Simulation summary

r²SCAN-D4//ωB97X-D3(BJ) predicts that the gas-phase dissociative ionization e⁻ + Sc(MeCp)2 → Sc(MeCp) + MeCp⁺ + 2 e⁻ (remark: not checked against measurements; a ground state's spin is unsure) has a thermochemical threshold energy at 0 K of 12.08 eV. r²SCAN+rVV10 predicts that HfO2:(Y,Ta) in the polar Pca2₁ phase, on 6.25% and 6.25% of cation sites respectively ((001) film, εxx = εyy = +2%, single SQS cell (Hf28Y2Ta2O64)) has an effective coordination number of Y of 6.7, a mean bond length of Y of 2.277 Å, an effective coordination number of Hf of 6.6, a mean bond length of Hf of 2.143 Å, an effective coordination number of Ta of 6.3 and a mean bond length of Ta of 2.046 Å. DFT-LDA predicts that LaGaO3 with the perovskite structure (space group Pnma, zero stress, pseudocubic axes with a ≤ b ≤ c) (remark: not checked against measurements) has a mean bond angle at the anions that join octahedra of 158.1 degrees and a largest deviation of a cell angle from 90° of 0.2 degrees. ωB97M-V/SMD//B3LYP-D4 predicts that the aqueous cleavage of the Si-C bond of Si(OH)3-CH2SiH3 (a cluster model of SiC or SiCO) by NH2O⁻ (3 further explicit waters, etchant at 1 mol/L, associative path) (remark: this method missed its lab check) has a Gibbs energy of the reactant complex relative to the separated reactants (25 °C) of -24.5 kJ/mol, a Gibbs energy of the first transition state relative to the separated reactants (Si-O forms, 25 °C) of 19.3 kJ/mol, a Gibbs energy of the intermediate relative to the separated reactants (adduct, 25 °C) of 9.6 kJ/mol, a Gibbs energy of the second transition state relative to the separated reactants (Si-C breaks and H transfer, 25 °C) of 100.3 kJ/mol and a Gibbs energy of the product complex relative to the separated reactants (25 °C) of -89.6 kJ/mol. ωB97M-V/C-PCM//B3LYP-D4 gives the reaction HF + Si(NH2)(NHSiH3)3 → SiF(NHSiH3)3 + NH3 in aqueous solution (undissociated solutes at 1 mol L⁻¹ in pure water, no explicit solvent molecules) (remark: checked against only a few measurements) a Gibbs energy of reaction at 25 °C of -92.6 kJ/mol. PBEsol ΔSCF on r²SCAN+rVV10 geometries gives a C atom (in C8H10O2Ru; bonded to O and Ru; one of 2 alike) of the adsorbed product of the step Ru(dmbd)(CO)3 → Ru(dmbd)(CO)2* + CO* (dmbd = 2,3-dimethylbutadiene) on clean (111) surface of aluminum (θ = 0.91 nm⁻²) (remark: its lab check passed, but had no case like this; the product may have lower forms) a core-level C 1s binding energy (from the Fermi level, calibrated to one measured line) of 286.64 eV. scalar-relativistic r²SCAN gives an isolated neutral Mn–Cd atom pair (in the lowest electronic state located) a highest occupied orbital energy (0.7 Å apart) of -4.10 eV, a highest occupied orbital energy (0.8 Å apart) of -4.14 eV, a highest occupied orbital energy (0.9 Å apart) of -4.34 eV, a highest occupied orbital energy (1 Å apart) of -4.68 eV, a highest occupied orbital energy (1.1 Å apart) of -4.52 eV and a highest occupied orbital energy (1.2 Å apart) of -4.12 eV. RPBE on rescaled rev-vdW-DF2 geometries predicts that W-substituted NbSi2(10-12) (Si-terminated, one Si → W, site depth 1.9 Å) (remark: the same calculation in rev-vdW-DF2 missed its lab check on pure metals) has a substitution energy (W taken from solid W, Si returned to solid Si) of 2.04 eV and a segregation energy (from the like site 4.1 Å deep, negative if this site is favored) of -0.31 eV. ωB97M-V/SMD//B3LYP-D4 gives the aqueous reaction HF + Si(NH2)3(SiH3) → SiF(NH2)3 + SiH4 (undissociated molecules at 1 mol/L in pure water, no explicit solvent) (remark: checked against only a few measurements; the continuum hydrates HF too weakly) a Gibbs energy of reaction at 25 °C of -174.0 kJ/mol and an electronic energy of reaction of -168.0 kJ/mol. PBEsol at r²SCAN's lattice predicts that the P_Si–F_O center in alpha-quartz SiO2 (space group P3221) (charge 0, C1 symmetry, local vibrational mode: the 3rd highest of 3, mostly of atoms other than the defect's P and F, in a phonon gap) (remark: its lab check passed, but had no case like this) has a harmonic wavenumber of 896 cm-1. r²SCAN ΔSCF predicts that the O_i–H_i center in monoclinic Ga2O3 (charge +1, on the O site with 3 Ga at 1.84 to 1.94 Å, atom: O with 1 H at 1.02 Å, 3 Ga at 1.95 to 2.11 Å and 1 O at 2.39 Å, 1.0 Å from the defect) (remark: such values missed their lab check) has a core-level O 1s binding-energy shift (relative to the same site in the perfect crystal) of 2.06 eV, a core-level O 1s binding-energy shift (relative to the mean over O's sites in the perfect crystal) of 1.83 eV, an initial-state part of the O 1s shift (relative to the same site in the perfect crystal) of 1.75 eV and a final-state (screening) part of the O 1s shift (relative to the same site in the perfect crystal) of 0.31 eV. PW6B95-D3(BJ)//ωB97X-D3(BJ) gives the gas-phase ligand-exchange reaction IrCl3 + Zn(C2H5)2 → Ir(C2H5)Cl2 + Zn(C2H5)Cl (remark: not checked against measurements; a species has a lower, rearranged form; strong spin-orbit coupling is left out) a reaction enthalpy at 298 K of -174.3 kJ/mol. rev-vdW-DF2 predicts that CH3CH(CH3)CH3 adsorbed on Al-terminated θ-CuAl2(001) (remark: this method missed its lab check) has an adsorption energy (negative if bound) of -0.35 eV and a formation energy (against CH4(g) and H2(g)) of 1.54 eV. r²SCAN with semicore states gives an O atom (bonded to 1 In and 3 Zn at 1.89 to 2.40 Å) in a-InGaZnO4 at a low density of 5.24 g/cm³ (no defects, quench #3) (remark: such values missed their lab check; a learned potential made the glass) a quadrupole coupling C_Q of ¹⁷O of 2.77 MHz. HSE06 ΔSCF on r²SCAN geometries predicts that a Ge_Si center in 4H-SiC (4H polytype, charge 0, on the Si site with 4 C at 1.89 to 1.90 Å, atom: C with 3 Si at 1.87 to 1.88 Å and 1 Ge at 1.96 Å, 2.0 Å from the defect) (remark: such values missed their lab check) has a core-level C 1s binding-energy shift (relative to the same site in the perfect crystal) of 0.04 eV and a core-level C 1s binding-energy shift (relative to the mean over C's sites in the perfect crystal) of 0.07 eV. r²SCAN+rVV10 gives initially bare MgO(100), after adsorbing 0.7 HCl per nm² (1.41 nm² cell) (remark: from a provisional projection) a mean ICOHP of the intact back bonds to Mg before the modification (surface O bonded to 1 H of the added atoms) of -1.44 eV and a mean ICOHP of the intact back bonds to Mg after the modification (surface O bonded to 1 H of the added atoms) of -0.95 eV. rev-vdW-DF2 predicts that the reaction Ru(CH3)Cp(CO)2* → Ru(CH2)Cp(CO)2* + H* on Ru(0001) (remark: it probably has a faster way to split) has a C-H distance in the transition state (breaking bond) of 1.46 Å, a magnitude of the transition state's imaginary frequency (rigid slab) of 675 cm-1, a net Bader charge on the adsorbate in the transition state of -0.87 e and a zero-point correction to the forward barrier of -0.14 eV. transition-state theory on optB88-vdW//r²SCAN+rVV10 predicts that the reaction Mo(PhEt)2 → C16H19Mo* + H* (by C-H scission, on the surface's metal atoms; Mo(PhEt)2 = bis(ethylbenzene)molybdenum) at a full inhibitor layer of bis(dimethylamino)dimethylsilane (bound by SiMe2(NMe2)2 → SiC4H12N* + C2H6N*; 1.1 per nm²) on clean (100) surface of TiN (1.78 nm² slab cell, gas phase at 10 Pa) (remark: not checked against measurements; a structure isn't fully relaxed; assumes that the H is carried off; with estimated vibrations) has a log10 of the net rate per site in s⁻¹, ignoring competing reactions (150 °C) of -12.0, a log10 of the net rate per site in s⁻¹, ignoring competing reactions (250 °C) of -10.1 and a log10 of the net rate per site in s⁻¹, ignoring competing reactions (350 °C) of -8.7. r²SCAN+rVV10 gives the etch step NF3(g) → F (on 1 Ti) + NF2 (on 1 Ti) (NF3 breaking its N-F bond) on adsorbate-free TiC(100) (1.21 nm^2 surface supercell) (remark: the path was followed in a higher electronic state) a zero-point correction to the reaction energy (from the separated reactants to the product) of -0.03 eV. r²SCAN-D4//ωB97X-D3(BJ) predicts that the gas-phase ion-pair formation e⁻ + Ti(SiH3)(OMe)3 → Ti(SiH3)(OMe)2⁺ (rearranged) + OCH3⁻ + e⁻ (remark: not checked against measurements; a ground state's spin is unsure) has a thermochemical threshold energy at 0 K of 9.86 eV. transition-state theory on rev-vdW-DF2//r²SCAN+rVV10 predicts that MoCl5 adsorbed on a full inhibitor layer of dichlorodimethylsilane (bound by SiMe2Cl2 + H* → SiC2H6Cl* + HCl; 2.6 per nm²) on amorphous Si3N4 with 4.3 NH2 and 4.3 NH per nm² (1.16 nm² cell, gas at 10 Pa) (remark: not checked against measurements; its electronic state is in doubt; one patch of a glass that a learned potential made; the slab has a lower form; with estimated vibrations) has a log10 of the equilibrium fractional coverage by the intact molecule, ignoring reactions (400 °C) of -9.3. PBEsol + Boltzmann transport with a constant mean free path gives Chevrel-phase Mo3Se4 (r2SCAN-optimized geometry) (remark: not checked against measurements) a transverse orbital magnetoresistance Δρ/ρ (averaged over three axes, with field times mean free path at 100 T nm) of 4.3 %, a transverse orbital magnetoresistance Δρ/ρ (averaged over three axes, with field times mean free path at 1000 T nm) of 110 %, a longitudinal orbital magnetoresistance Δρ/ρ (averaged over three axes, with field times mean free path at 100 T nm) of 2.7 % and a longitudinal orbital magnetoresistance Δρ/ρ (averaged over three axes, with field times mean free path at 1000 T nm) of 47 %. ωB97M-V/SMD//B3LYP-D4 with no outer waters predicts that the aqueous [Pd(OH)6]²⁻ ion (octahedral, S = 0) has an intrinsic atomic orbital charge on Pd of 1.65 e, a mean intrinsic atomic orbital charge per hydroxide ligand of -0.61 e and an intrinsic atomic orbital charge on the most positive H of 0.369 e. r2SCAN meta-GGA predicts that an In atom (neighbours O at 2.05, 2.08, 2.12 and 2.33 Å; nearest metal In at 3.26 Å; 2.1 Å from the defect) with the most spin in its sphere at an O vacancy holding one H (charge 0; as H on metal; the missing O was bonded to 3 In; nearest metals In at 1.6 Å, In at 2.1 Å, In at 2.4 Å, In at 3.1 Å and In at 3.8 Å) in In2O3 in the amorphous phase (remark: not checked against measurements; a learned potential made the glass; this method's Ga and In couplings were 30 to 70% too small in two measured radicals; the isotropic part lacks core polarization; this form is never the stable one in HSE06) has an isotropic ¹¹⁵In hyperfine coupling of 1600 MHz, a principal ¹¹⁵In hyperfine value (smallest in size) of 1539 MHz, a principal ¹¹⁵In hyperfine value (middle in size) of 1540 MHz and a principal ¹¹⁵In hyperfine value (largest in size) of 1723 MHz. r2SCAN meta-GGA gives Bi-doped 3C-SiC (F-43m) with 6.25% of the C sites substituted (3.0×10²¹ cm⁻³) (periodic dopants in charge state q = 0, undoped lattice parameters from r2SCAN) (remark: not checked against measurements) a change from spin-orbit coupling in the Fermi level's depth in the band (undoped host with as many electrons in rigid bands) of 0.000 eV. rev-vdW-DF2 gives the reaction TiBr* + H* → Ti* + HBr* on Si-terminated C54-TiSi2(111) a Ti-Br distance in the transition state (breaking bond) of 4.08 Å, a Br-H distance in the transition state (forming bond) of 1.46 Å, a magnitude of the transition state's imaginary frequency (rigid slab) of 16 cm-1, a net Bader charge on the adsorbate in the transition state of 0.91 e and a zero-point correction to the forward barrier of -0.03 eV. r2SCAN meta-GGA predicts that polar orthorhombic (Pca21) ZrO2 ((101) film at -3% biaxial strain, single domain, axis 1 the long one and 3 along the polarization as counted from fluorite) (remark: not checked against measurements) has a piezoelectric constant e33 of -2.10 C/m², a piezoelectric constant e31 of -1.80 C/m², a piezoelectric constant e32 of -2.75 C/m², a piezoelectric constant e15 of -0.30 C/m² and a piezoelectric constant e24 of 0.71 C/m². HSE06 on r²SCAN geometries gives a Ga atom (bonded to 4 O; 3.69 Å from the defect) at an O vacancy holding one H (charge +1; as H on metal; the missing O was bonded to 3 In; nearest metals In at 2.0 Å, In at 2.1 Å, In at 2.5 Å, Ga at 3.2 Å and In at 3.5 Å) in amorphous In-Ga oxide (In:Ga = 1:1) (remark: such values missed their lab check; a learned potential made the glass) a quadrupole coupling C_Q of ⁷¹Ga of 21.9 MHz. r²SCAN + Boltzmann transport with a constant mean free path gives YGa6 (space group P4/nbm) (r2SCAN structure) (remark: not checked against measurements) a transverse orbital magnetoresistance Δρ/ρ (averaged over three axes, with field times mean free path at 100 T nm) of 3.7 %, a transverse orbital magnetoresistance Δρ/ρ (averaged over three axes, with field times mean free path at 1000 T nm) of 100 %, a longitudinal orbital magnetoresistance Δρ/ρ (averaged over three axes, with field times mean free path at 100 T nm) of 0.59 % and a longitudinal orbital magnetoresistance Δρ/ρ (averaged over three axes, with field times mean free path at 1000 T nm) of 7.1 %. HSE06 hybrid DFT gives a Cu_Ti center in anatase TiO2 (space group I41/amd) (charge -2, spin 1/2, about C2v symmetry, nucleus: Ti with 6 O at 1.85 to 2.01 Å, 3.72 Å from the atom with the most spin, mean of 2 alike) (remark: not checked against measurements) a quadrupole coupling eQVzz/h of ⁴⁷Ti of -15.6 MHz and a field-gradient asymmetry η of 0.50. RPBE//rev-vdW-DF2 gives the reaction Al(CH3)(Cp)* → Al(CH3)* + (Cp)* on Al-terminated RuAl(100) an activation barrier from the adsorbed reactant of 0.42 eV. B2GP-PLYP-D3(BJ)//ωB97X-D3(BJ) gives the gas-phase dissociative ionization e⁻ + PH2(NEt2) → PH2 + NEt2⁺ (rearranged) + 2 e⁻ (remark: not checked against measurements) a thermochemical threshold energy at 0 K of 7.77 eV.